| compound | symmetry | case | theory | remark | result |
|---|---|---|---|---|---|
| dissociative ionization of gas-phase LuBr3 by electron impact to give LuBr2⁺ + Br + 2e⁻ | - | - | B2GP-PLYP-D3(BJ)//ωB97X-D3(BJ) | not checked against measurements | thermochemical threshold at 0 K 11.46 eV |
| an isolated pair of neutral B and W atoms | - | lowest electronic state found, spin-unrestricted | scalar-relativistic PBE0 | unlike r2SCAN's | difference between the numbers of majority- and minority-spin electrons at 1.8 Å 5 |
| gaseous Mg(NH2)(OiPr) | - | name: amido(isopropoxo)magnesium | ωB97M-V//ωB97X-D3(BJ) | - | magnesium 3s content of the orbital containing the added electron in the relaxed negative ion 54 %; proportion of the added electron's orbital lying outside the occupied shells of the free atoms at the optimized anion geometry 36 %; rms radius of the added electron's orbital at the anion equilibrium geometry 2.8 Å |
| tetragonal (P42/nmc) Hf0.5Zr0.5O2 with Mn on 6.25% of the cation sites and compensating vacancies on 3.12% of the O sites | - | stress-free, one quasi-random Hf15Zr15Mn2O62 cell | r2SCAN+rVV10 | this method missed its lab check | average low-frequency dielectric constant at constant strain 41.1; minimum principal static dielectric constant (clamped, constant strain) 20.3; middle eigenvalue of the static dielectric tensor at fixed strain 41.5; largest principal static relative permittivity ε^S 61.5 |
| unsupported 8-cation-layer HfO2 (-101) slab cleaved from the monoclinic P21/c phase | - | 1×2 cell, bare | one-shot HSE06 on r2SCAN+rVV10 orbitals and geometries | not checked against measurements; the k-mesh can miss a band edge | electron affinity measured from the bulk EC to the mean of the two surface vacuum levels 2.02 eV |
| (001)-oriented SrTiO3/BaZrO3 perovskite superlattice | - | 1 and 1 cation planes in turn, stress-free, space group Pc, pseudocubic axes a ≤ b | PBEsol on r2SCAN+rVV10 geometries | not checked against measurements | a-axis Born effective charge averaged over the O atoms -2.83 e; average O Born charge Z* parallel to b -2.83 e; average Born effective charge of O along the c axis -3.01 e |
| wurtzite aluminum nitride | P6_3mc, no. 186 | silicon interstitial, with the pure elements as reservoirs | rev-vdW-DF2 with HSE06 band edges | a lower state may be missing; an unsure finite-size correction; not checked against measurements | energy of defect formation with the Fermi level at the gap centre 7.77 eV; equilibrium charge state for a mid-gap Fermi level 2 e |
| polar dissociation of an isolated AlCl(AsH3) molecule to Al(AsH3)⁺ and Cl⁻ by electron impact | - | - | PBE0-D3(BJ)//ωB97X-D3(BJ) | not checked against measurements | thermochemical threshold at 0 K 6.93 eV |
| amorphous gallium zinc oxide with an atomic Ga:Zn ratio of 1:1 | - | Ga atom (neighbours O at 1.87, 1.91, 1.93, 2.06 and 2.11 Å; nearest metal Zn at 2.91 Å; 2.4 Å from the defect) at an O vacancy holding one H (charge 0; as H on metal; the missing O was bonded to 2 Ga and 2 Zn; nearest metals Zn at 1.9 Å, Zn at 2.0 Å, Ga at 2.4 Å, Ga at 2.4 Å and Zn at 3.1 Å) | LAK on r2SCAN geometries | not checked against measurements; a learned potential made the glass; the isotropic part lacks core polarization; this form is never the stable one in HSE06 | ⁶⁹Ga Fermi-contact hyperfine constant 58.1 MHz; principal ⁶⁹Ga hyperfine coupling constant of smallest magnitude 52.9 MHz; ⁶⁹Ga hyperfine tensor eigenvalue of second-largest magnitude 53.9 MHz; gallium-69 principal hyperfine parameter A of largest magnitude 67.5 MHz |
| gas-phase reaction [La(OSiMe3)3]2 → 2 La(OSiMe3)3 | - | - | a collision-limit estimate on ωB97M(2)//PBE0-D3(BJ) | not checked against measurements | upper bound on log10(k∞/s⁻¹) at 200 °C -7.3; upper bound on log10(k∞/s⁻¹) at 300 °C -2.2; upper bound on log10(k∞/s⁻¹) at 400 °C 1.3 |
| HCl* → Cl* + H* on CO-precovered Ir(111) (5.8 CO/nm²) | - | 1.03 nm² cell | harmonic transition-state theory on r2SCAN+rVV10//rev-vdW-DF2 | the same calculation in rev-vdW-DF2 missed its lab check on clean surfaces' barriers; any barrier to entering the layer is left out | decadic logarithm of the reactive sticking coefficient at 300 °C in the absence of blocking by the layer -0.1 |
| gas-phase dissociative electron attachment e⁻ + WOCl4(OMe2) → WOCl4⁻ + Me2O | - | - | PBE0-D3(BJ)//ωB97X-D3(BJ) | not checked against measurements | thermochemical threshold at 0 K -2.92 eV |
| (110) facet of CsCl-type RuSi, Ru/Si-terminated, with adsorbed PF3 | - | 0.97 nm² cell | rev-vdW-DF2 | - | work function at a coverage of 4.1 per nm² 5.29 eV; average Bader charge per adsorbate at a coverage of 4.1 nm⁻² -0.01 e; work function at a coverage of 5.1 per nm² 5.31 eV; average Bader charge per adsorbate at a coverage of 5.1 nm⁻² -0.02 e; work function at a coverage of 6.2 per nm² 5.31 eV; average Bader charge per adsorbate at a coverage of 6.2 nm⁻² -0.03 e |
| H-terminated Si(100)-(2×1), one H per dimer atom | - | etch step H(g) → H (on the site's own Si), with the surface's Ge-Si parted (the first reaction of H• near the Si-Si back bond of (*Ge)(*Si)(*SiH)SiH; Ge in place of one of the site's Si neighbours), 1.18 nm² cell | HSE06-D3(BJ)//r2SCAN+rVV10 with a CCSD(T) cluster correction | not checked against measurements | reaction energy from the separated reactants to the product -1.04 eV |
| RhSi | P213 | Rh vacancy | r2SCAN + dilute-defect thermodynamics | this method missed its lab check on diffusion in compounds | Arrhenius formation energy at 300 °C at exact stoichiometry 1.14 eV; apparent activation energy of defect formation at 300 °C for a 0.2 at.% Rh excess 2.22 eV; apparent activation energy of defect formation at 300 °C for a 0.2 at.% Si excess 0.00 eV |
| reaction Ru(dmbd)(CO)3* → Ru(dmbd)(CO)2* + CO* on Ru(10-15) | - | dmbd: 2,3-dimethylbutadiene | r2SCAN+rVV10//rev-vdW-DF2 | the same calculation in rev-vdW-DF2 missed its lab check; it probably has a faster way to split | transition-state energy relative to the adsorbed reactant 0.44 eV; energy of the activated complex relative to the reactant in the gas phase -4.32 eV |
| the reaction NH3* + F* → NH2* + HF* on Co/Si-terminated CoSi(100) | - | - | harmonic transition-state theory on rev-vdW-DF2 | this method missed its lab check on barriers | log10 of the site-normalized forward rate constant in s⁻¹ at unit coverages, 200 °C -0.5; log10 of the site-normalized forward rate constant in s⁻¹ at unit coverages, 300 °C 1.8; log10 of the site-normalized forward rate constant in s⁻¹ at unit coverages, 400 °C 3.5; common logarithm of the rate constant of the back reaction in s⁻¹ per site, at 300 °C and unit coverages 10.8 |
| Cl/Mo5Si3(110) adlayer system with atomic Cl on the Si termination | - | 1.01 nm² cell | r2SCAN+rVV10//rev-vdW-DF2 | not checked against measurements; the surface itself rearranges; at best metastable in rev-vdW-DF2 | average formation energy per adsorbate at a coverage of 10.9 nm⁻², relative to gas-phase Cl2 -1.73 eV |
| gas-phase dissociative ionization e⁻ + Ga(NEt2)2 → Ga(NEt2)⁺ + NEt2 + 2 e⁻ | - | - | ωB97M-V//ωB97X-D3(BJ) | not checked against measurements | thermochemical threshold at 0 K 8.14 eV |
| O at the Σ3 (111)[1-10] symmetric tilt grain boundary in bcc W | - | one solute atom per 0.70 nm² | DFT (r2SCAN) | not checked against measurements | surface segregation energy from an interstitial site in bulk W, solute at its most stable site on either fracture surface (negative if bound) -4.45 eV |
| AlHCp adsorbed on Al/Ni-terminated NiAl(110) | - | - | r2SCAN+rVV10//rev-vdW-DF2 | the same calculation in rev-vdW-DF2 missed its lab check; some starts fell apart, so it may be short-lived | formation energy with Al(s), CH4(g) and H2(g) as reference states 5.20 eV |
| the gas-phase reaction Zr(OMe)3(OiPr) → Zr(OH)(OMe)3 + propene | - | - | ωB97M-V//PBE0-D3(BJ) | not checked against measurements | enthalpy of activation, ΔH‡, at T = 298 K for one step 267.5 kJ/mol; Δ‡G (one step, 298 K, 1 bar) 266 kJ/mol; Δ‡G (one step, 500 K, 1 bar) 265 kJ/mol; Δ‡G (one step, 700 K, 1 bar) 264 kJ/mol |
| OH-terminated α-cristobalite SiO2(101) with 4.9 single Si-OH groups per nm² | - | band of the Si-O stretch of OH bonded to Si (mixed with the bend of OH bonded to Si; motion of the slab's own bonds; one mode per cell) at the reacting site before the step Hf-O-H* + SiH3(NiPr2) → Hf-O-SiH3* + HNiPr2 (earlier: HfCl4 binds at O-H and loses Cl as HCl, then H2O replaces the grafted group's Cl with OH, releasing HCl (three times)), 1.6 nm² cell | r2SCAN+rVV10 | such values missed their lab check in r2SCAN+rVV10 | vibrational frequency in the harmonic approximation 934 cm⁻¹ |
| a 6-atom Ag cluster on Pt(111) | - | unreacted with the surface | RPBE | the same calculation in r2SCAN+rVV10 missed its lab check | energy of the heaped or upright form less the flat-lying form 0.48 eV |
| *Sc(C2H5)Cl2 → *Sc(C2H4)Cl2 + *H on the Al/Sc-terminated Al3Sc(111) facet | - | - | rev-vdW-DF2 | this method puts whole depositions too far uphill | reaction energy at infinite separation of the adsorbed species 0.16 eV |
| non-crystalline Ga2O3 | - | Ga atom (bonded to 4 O and 1 H; to 5 O without the defect; 1.64 Å from the defect) at an O vacancy holding one H (charge -1; as H on metal; the missing O was bonded to 3 Ga; nearest metals Ga at 1.6 Å, Ga at 1.9 Å, Ga at 2.4 Å, Ga at 3.2 Å and Ga at 3.5 Å) | HSE06 on r2SCAN geometries | such values missed their lab check; a learned potential made the glass; metals trap two of the electrons, and in HSE06 such forms are almost never as stable as charge +1 | C_Q(⁷¹Ga) 16.7 MHz |
| Ru interstitial in a-ZrB2 | - | relaxed from the largest voids, mean over sites | RPBE on r2SCAN geometries | the same calculation in r2SCAN missed its lab check; a learned potential made the glass; some hops end in hardly any well; single hops understate the barrier to diffusion | lowest barrier for a single hop 1.80 eV; E_sol at the TS of the minimum-barrier hop (vs. bulk Ru) 1.55 eV |
| Co-doped Σ11 (113)[1-10] symmetric tilt grain boundary in fcc Rh | - | substituting for Rh 1.3 Å from the boundary plane, one solute atom per 0.84 nm² | DFT (r2SCAN) | this method missed its lab check | energy of the segregated solute minus that of the solute on a substitutional site in bulk Rh -0.09 eV |
| beta-silicon nitride | - | phosphorus substituting for silicon adjacent to carbon substituting for silicon, charge 0, spin 1/2, about C1 symmetry, nucleus: Si with 4 N at 1.72 to 1.74 Å, 2.52 Å from the atom with the most spin | PBEsol on HSE06 geometries | - | Voronoi spin population of the atom 0.039 electrons |
| gas-phase reaction AlCl2 → AlCl + Cl | - | - | a collision-limit estimate on ωB97M(2)//PBE0-D3(BJ) | not checked against measurements | upper bound on log10(k∞/s⁻¹) at 200 °C -15.9; upper bound on log10(k∞/s⁻¹) at 300 °C -10.5; upper bound on log10(k∞/s⁻¹) at 400 °C -6.7 |
| Mo (molybdenum) | Im-3m, no. 229 | Hf solute substituting for Mo at the 71° mixed dislocation with Burgers vector 1/2⟨111⟩, Burgers vector 1/2⟨111⟩, line along ⟨111⟩, glide plane (110), one defect per 8.1 Å of line | DFT (PBEsol) | - | Hf nearest-neighbour distance at the dislocation core 2.76 Å; Loewdin partial charge of the hafnium atom at the dislocation core -0.07 e; core-centre distance of the minimum-energy site 2.3 Å; percentage excess in Voronoi volume at its preferred site in the pristine core 12.4 % |
| gaseous SO2Cl⁺ | - | singlet, cation of: chlorodioxosulfur | ωB97X-D3(BJ) | - | Hirshfeld charge on S 0.76 e; q_Hirshfeld per O atom -0.05 e; Hirshfeld charge on Cl 0.35 e |